First-principles data

Calculations on Zn4Mg2SeS4Te (P3, no. 143) with HSE06 yield a volume per atom of 22.8 Å^3/atom.
Calculations on AlOsO4 (P2_1/c, no. 14) with MACE-MPA-0 (machine-learned potential) yield a volume per atom of 10.0 Å^3/atom.
With PBEsol, we obtain for AgSiAs (R3m, no. 160) a volume per atom of 22.6 Å^3/atom.
With HISS, we obtain for Al2Ga2TeS3Se2 (P1, no. 1) a volume per atom of 24.8 Å^3/atom.